cubic Laves phase YPt2: theory against experiment

Superconducting temperature
- calculated, isotropic Eliashberg theory in PBEsol: 0.8 K
- calculated, anisotropic Eliashberg theory in PBEsol: 1.4 K
- experiment: 1.57 K (C15)